DFT results

Within PBE0, K2CuAs (Cmcm) ((001) biaxial strain, ε = -1.5%) is found to have a calculated minimum direct energy gap of 2.595 eV. MnNi2Au (Pmm2) was studied in r²SCAN (remark: doubtful: it includes the strain energy of another functional's geometry), where its ΔEf equals -0.1 eV atom⁻¹.